DFT results

| Compound | Space group | Theory | Calculated smallest direct gap [eV] |
|---|---|---|---|
| InCaClBr$_{2}$ | Cmcm | HSE06 hybrid DFT | 4.352 |